r2SCAN run on diffusion of the interstitial Cu along the Σ9 (221)[1-10] symmetric tilt grain boundary in rock-salt TiN (remark: not checked against measurements; a path might leave an antisite behind) finished: barrier height for diffusive migration along [11-4] = 4.44 eV, minimum migration barrier over directions, relative to the bulk value = 0.19 eV, migration barrier in the easiest direction minus the bulk's, plus the segregation energy = -6.22 eV